Calculated properties

An atomically thin sheet of SnTaVS6 (tin tantalum vanadium sulfide) (Cm, No. 8) (thickness 1 layer) was studied in rev-vdW-DF2, where its density of states within about 0.2 eV of the Fermi energy equals 0.410 states/eV per atom, its spin polarization near EF equals 33.37 % and its maximum atom-resolved spin moment equals 1.002 μ_B. Within GGA-PBEsol, Pd2Pt2Ni4Si3Ge (Pm) is found to have a density of states within about 0.4 eV of the Fermi energy of 0.212 states/eV per atom and an energy of mixing ΔE_mix (reference states: PdPtNi2Ge2 and PdPtNi2Si2, both in space group P21/m) of 0.723 meV atom⁻¹.